Calculated properties

With r2SCAN meta-GGA, we obtain for orthorhombic Na2VO3 (space group Pnma, #62) a magnetic moment per atom of 0.17 μB per atom. With r2SCAN meta-GGA, we obtain for bcc nickel a magnetic moment per atom of 0.63 μB per atom. Experiment gives Ni (bcc, Im-3m) a saturation moment per atom of 0.52 μB (film, grown on GaAs(100), thickness up to 3.5 nm). With HSEsol, we obtain for NiBr2 (space group P-3m1) a magnetic moment per atom of 0.67 μB per atom. Calculations on trigonal PdPtNi (space group P3m1, #156) (at the lattice parameters of CoPtNi) with DFT (PBEsol) yield a magnetic moment per atom of 0.41 μB per atom.